First-principles data

With r2SCAN, we obtain for BiCCaFO₄ in Pcca a band gap pressure coefficient of 103 meV/GPa, a computed band-gap deformation potential dE_g/d ln V of -9.87 eV, a computed aV (lowest direct gap) of -9.87 eV and a bulk modulus B of 96.1 GPa. With r2SCAN, we obtain for Au₃BiSn in P2₁/c a ρ × λ (worst axis) of 24.9 ×10⁻¹⁶ Ω m². With r2SCAN, we obtain for AgTi2S4 in Fd-3m an Im ε_inter at ħω = 3 eV of 7.4 and an Im ε_inter at ħω = 5 eV of 9.5. With r2SCAN, we obtain for GaMgRu in Amm2 a L* (CIELAB colour) of 75, an a* coordinate in CIELAB color space of -1, a color parameter b* of 13 and a metric chroma C*ab of 13. Calculations on Ba₂O₆PtY in Fm3̄m with r2SCAN yield an average spin moment per Pt atom including induced moments of 0.99 Bohr magnetons. With r2SCAN, we obtain for AgS₈Sc₅ in F4̄3m an atomic volume of 22.1 Å^3/atom. Calculations on Br₅KMn in P1̄ with HSE06 yield a computed bandgap energy of 1.28 eV. Calculations on AuIn₃Mg₃Pd₂ in P6̄2m with r2SCAN yield a formation energy per atom of -0.50 eV atom⁻¹.